With HSE06, we obtain for the hydrogen interstitial adjacent to interstitial oxygen (H_{i}–O_{i}) in m-hafnium oxide (charge 0, spin 1/2, about C1 symmetry, nucleus: O with 3 Hf at 2.03 to 2.11 Å, 2.35 Å from the atom with the most spin) (remark: this charge is never the stable one) a ¹⁷O Fermi contact term of -25.6 MHz, an electron–nuclear dipolar coupling constant T for ¹⁷O (A∥ = A_iso + 2T) of -12.9 MHz, a quadrupolar coupling constant χ of oxygen-17 of 1.06 MHz, an asymmetry parameter η of 0.34, a Voronoi spin population of the atom of 0.073 electrons and a spin-up minus spin-down s occupation in the atom's PAW sphere of 0.004 electrons.
Calculations on tin substituting for silicon (Sn_{Si}) in alpha-quartz silica (charge -1, spin 1/2, about C1 symmetry, nucleus: O with 1 Si at 1.57 Å and 1 Sn at 1.99 Å, 1.99 Å from the atom with the most spin) with PBEsol on HSE06 geometries (remark: a lower, rearranged state exists) yield a ¹⁷O Fermi contact term of -49.4 MHz, an electron–nuclear dipolar coupling constant T for ¹⁷O (A∥ = A_iso + 2T) of -3.24 MHz, a quadrupolar coupling constant χ of oxygen-17 of -4.97 MHz and a Voronoi spin population of the atom of 0.025 electrons.
With HSE06, we obtain for sulfur substituting for oxygen (S_{O}) in InGaZnO4 (IGZO) [P2/m, #10] (Ga and Zn ordered in rows, charge +1, spin 1/2, on the O site with 2 Ga and 2 Zn at a mean 2.03 Å, about Cs symmetry, nucleus: O with 1 Ga at 1.87 Å and 2 Zn at 1.99 to 2.00 Å, 2.78 Å from the atom with the most spin, mean of 2 alike) (remark: this charge is never the stable one) a ¹⁷O Fermi contact term of -29.3 MHz, an electron–nuclear dipolar coupling constant T for ¹⁷O (A∥ = A_iso + 2T) of -15.7 MHz, a quadrupolar coupling constant χ of oxygen-17 of 3.56 MHz, an asymmetry parameter η of 0.66, a Voronoi spin population of the atom of 0.092 electrons and a spin-up minus spin-down s occupation in the atom's PAW sphere of 0.004 electrons.
With DD-PBE0 on HSE06 geometries, we obtain for silicon substituting for zirconium (Si_{Zr}) in baddeleyite (zirconia) (charge +1, spin 1/2, about C1 symmetry, nucleus: O with 1 Si at 1.62 Å and 2 Zr at 2.17 to 2.19 Å, 2.73 Å from the atom with the most spin) a ¹⁷O Fermi contact term of -5.56 MHz, an electron–nuclear dipolar coupling constant T for ¹⁷O (A∥ = A_iso + 2T) of -3.12 MHz, a quadrupolar coupling constant χ of oxygen-17 of -2.72 MHz and a Voronoi spin population of the atom of 0.016 electrons.
Calculations on carbon substituting for oxygen (C_{O}) in β-gallium oxide [C2/m, #12] (charge +3, spin 1/2, on the O site with 3 Ga at a mean 1.91 Å, about C1 symmetry, nucleus: O with 1 C at 1.37 Å and 2 Ga at 1.94 to 2.20 Å, 1.37 Å from the atom with the most spin) with r2SCAN on HSE06 geometries (remark: this charge is never the stable one; in a test radical the isotropic part was over 25% off the all-electron value) yield a ¹⁷O Fermi contact term of -18.3 MHz and an electron–nuclear dipolar coupling constant T for ¹⁷O (A∥ = A_iso + 2T) of -13.9 MHz.